First-principles data

Task: estimate the PBE result for anti-CdCl2-type cesium oxide (-2.4% biaxial strain in the (0001) plane) (remark: doubtful).
Answer: hole mass (harmonic mean over directions) 2.754 m_e

Q: What does GLLB-SC give for GaAlN2 [Pmn21] (+3% biaxial strain in the (100) plane)?
A: The hole mass (harmonic mean over directions) is 0.614 m_e.

Q: What does PBE give for InGaS$_2$ [I222, orthorhombic] (remark: doubtful: the gap is so narrow that the bands may be inverted)?
A: The hole mass (harmonic mean over directions) is 0.522 m_e.

Q: What does WC give for a free-standing 2D crystal of cadmium iodide (-2% biaxial strain in its plane)?
A: The hole mass (harmonic mean over directions) is 0.642 m_e.